Computed values

We ran r2SCAN ΔSCF on r2SCAN+rVV10 geometries on a Ru atom (in O3Ru; bonded to 3 O, and to Ir of the surface) of the adsorbed product of the step RuO4 → RuO3* + O* on bare Ir(111) slab (coverage 0.98 per nm²) (remark: its lab check passed, but had no case like this; its calibration, in a metal, may not carry over; the product may have lower forms; less sure for a transition metal in a compound) and found that its Ru 3d5/2 BE (vs. E$_F$, one-point calibration to experiment) is 281.98 eV.